Calculated properties

## triclinic FMn$_{5}$O$_{9}$ [P1]
r2SCAN+U+rVV10 results
asymptotic Curie temperature: 129 K

## trigonal C$_{2}$La$_{9}$Sn$_{3}$ [P$\bar{3}$m1]
r2SCAN results
La–C nearest-neighbor distance: 2.47 Å
La–Sn nearest-neighbor distance: 3.63 Å

## monoclinic AmHfKO$_{6}$Zr [Cm]
r2SCAN results
magnetization: 0.50 T

## trigonal CrO$_{6}$PuTl [P$\bar{3}$1c]
r2SCAN+U results
E$_{VBM}$ − E$_{VBM}$(opposite spin): 1.11 eV
E$_{CBM}$(opposite spin) − E$_{CBM}$: 0.67 eV